DFT results

GeTeSe (#164) (on the lattice of PtTeSe) was studied in hybrid DFT (HSE06), where its average DOS within approximately ±0.4 eV of the Fermi level equals 0.420 states/eV per atom.
Ni3Pt3Mn2 (#1) was studied in MS-PBEl (remark: doubtful), where its average DOS within approximately ±0.4 eV of the Fermi level equals 0.946 states/eV per atom and its highest spin moment of any atom equals 3.452 μ_B.
ZnPd3Y2Si4 (#115) was studied in r²SCAN+D3(BJ), where its volume equals 16.8 A^3/atom.
Within DFT (PBEsol), OsCoBa2O6 (#225) is found to have a net magnetic moment μ of 0.40 μ_B/atom.
Within hybrid DFT (HSE06), PbN3Cl (#11) is found to have an energy at which optical absorption first reaches 10 per micrometre of 3.938 eV, a power reflection coefficient at 589 nm of 15.08 %, a 589 nm refractive index of 2.270, an optical constant k at λ = 589 nm of 0.000, a 193 nm refractive index of 2.079 and an optical constant k at λ = 193 nm of 1.541.
Within DFT (PBEsol), cotunnite hafnium oxide (+1.5% biaxial strain in the (001) plane) is found to have a directional harmonic mean hole mass ⟨1/m_h*⟩⁻¹ of 1.045 mₑ, a strain energy of 5.690 meV atom⁻¹ and a mean in-plane stress (negative in compression) of 6.366 GPa.
ZnCuV2 (#40) was studied in SevenNet-0 (machine-learned potential) (remark: without LO-TO splitting), where its highest Γ-point phonon frequency equals 307 cm-1.
Within revPBE0, InB3N4 (#8) is found to have a calculated lowest direct bandgap of 2.633 eV.
Within hybrid DFT (HSE06), Al2Ni5Cu (#139) is found to have an average DOS within approximately ±0.2 eV of the Fermi level of 0.464 states/eV per atom.
SnPS3 (#148) was studied in hybrid DFT (HSE06), where its calculated band gap E_g equals 2.12 eV.
RhLiSi2 (#11) was studied in hybrid DFT (HSE06), where its ΔE_f equals -0.54 eV/atom.
Hg2Cs2Te3 (#12) was studied in DFT (PBEsol), where its ΔE_f equals -0.56 eV/atom.
Within WC+SOC, AlAuB4 (P6/mmm) (at 6 GPa) is found to have a calculated band gap E_g of 0.00 eV.
Within DFT (PBEsol), ZnTa2O6 (C2) (-2.4% biaxial strain in the (001) plane) is found to have an effective mass of electrons of 0.94 mₑ.
Within DFT (PBEsol), BaSrPt2Ge6 (Amm2) (remark: doubtful) is found to have an average DOS within approximately ±0.2 eV of the Fermi level of 0.319 states/eV per atom.
Sc2SnSe2Te2 (#44) was studied in PET-MAD-S 1.6 (machine-learned potential), where its min. optical phonon freq. at Γ (imag. as negative) equals -62.70 cm-1.
ZnGe2O5 (#2) was studied in AK13, where its effective mass of electrons equals 0.33 mₑ.
CdFe2O4 (cadmium ferrite) (#74) was studied in r²SCAN+rVV10, where its volume equals 11.5 A^3/atom.
TiRu2MoN4 (P3m1) was studied in DFT (r2SCAN), where its average DOS within approximately ±0.2 eV of the Fermi level equals 0.675 states/eV per atom.
Within DFT (PBEsol), Fe3CoTa4 (#123) is found to have a ΔE_f of -0.16 eV/atom.
inverse Heusler GaFeMn2 (#216) was studied in hybrid DFT (HSE06) (remark: doubtful: it includes the strain energy of another functional's geometry), where its ΔE_f equals 0.33 eV/atom.
Within LDA+SOC, AlB2NSb2 (#156) is found to have a calculated band gap E_g of 0.00 eV.
Sn2AuNiPd4 (#47) was studied in DFT (r2SCAN), where its average DOS within approximately ±0.2 eV of the Fermi level equals 0.460 states/eV per atom.
Rb2TeI6 (rubidium hexaiodotellurate) (#225) was studied in SCAN, where its volume equals 44.6 A^3/atom.
Ba3Ag3Cd2GaGe6 (F222) was studied in DFT (r2SCAN), where its average DOS within approximately ±0.4 eV of the Fermi level equals 0.257 states/eV per atom.
Bi2O2Te (bismuth oxytelluride) (#139) (+4.5% shear strain between [100] and [001]) was studied in r²SCAN-L (remark: doubtful: the gap is so narrow that the bands may be crossed or inverted), where its calculated lowest direct bandgap equals 1.222 eV.
Within optB88-vdW, Pt3Fe (#166) (on the lattice of MoPt3) is found to have an average DOS within approximately ±0.2 eV of the Fermi level of 1.044 states/eV per atom, a mean Fermi velocity ⟨v_F⟩ of 4.181 10⁵ m/s, a spin polarization near the Fermi level of -5.33 % and a highest spin moment of any atom of 2.952 μ_B. As measured, unstrained Pt3Fe (Cu3Au type, Pm-3m) has an ordered moment of 3.3 μB (for Fe, 0 K, saturation moment).
AgSb2Br12 (P-1) was studied in HISS, where its average DOS within approximately ±0.4 eV of the Fermi level equals 0.194 states/eV per atom.
chalcopyrite cadmium silicon arsenide (-0.75% biaxial strain in the (100) plane) was studied in DFT (r2SCAN), where its volume equals 23.8 A^3/atom.
C2HgN2O2 (#12) was studied in r²SCAN+D4, where its ΔE_f equals -0.33 eV/atom.
Within DFT (r2SCAN), AlAuS2 (#84) is found to have a calculated lowest direct bandgap of 3.987 eV.
Within DFT (PBEsol), TaLaBa2O6 (#148) (-1.5% biaxial strain in the (11-20) plane, other dimensions held) (remark: doubtful: the cells may differ in a second way, such as a distortion that only some of them made, so their differences needn't come from the stated change) is found to have an effective mass of electrons of 0.74 mₑ.